First-principles data

Calculations on the recoil ejection of GeCl from the surface of Si0.5Ge0.5(100)-(2×1), with one Cl on each dimer atom (kick along the outward normal to the group GeCl as a whole, which has 2 Ge-Ge and 1 Ge-Si bonds to the surface and whose Ge lies 2.05 Å below the highest atom, 1.22 nm² cell at 0 K, one trajectory after a recoil of 7.011 eV) with r2SCAN molecular dynamics yield a sphere-integrated magnetic moment on the GeCl fragment after 171.98 fs of 0.00 μB and a sphere-integrated magnetic moment on the GeCl fragment after 215.7 fs of 0.29 μB.